Computed values

When intergranular diffusion of In along the Σ5 (310)[001] symmetrical tilt boundary in fcc Cu is calculated with DFT (PBEsol) (remark: the same calculation in r2SCAN missed its lab check), the migration barrier of the pair of substitutional In and a vacancy on Cu sites (along [001]) is 1.53 eV, the migration barrier of the pair of substitutional In and a vacancy on Cu sites (along [1-30]) is 1.55 eV, the migration barrier of the In interstitial or interstitialcy (along [001]) is 1.36 eV and the migration barrier of the In interstitial or interstitialcy (along [1-30]) is 1.46 eV.